Calculations on orthorhombic Cd2Bi (space group Fmmm) with DFT (PBEsol) (remark: doubtful: it includes the strain energy of another functional's geometry) yield a formation energy of 0.1 eV/atom.
With PET-MAD-S 1.6 (machine-learned potential), we obtain for trigonal W2Sn2S6TeSe (space group P3m1) (remark: doubtful: it includes the strain energy of another functional's geometry) a formation energy of -0.4 eV/atom.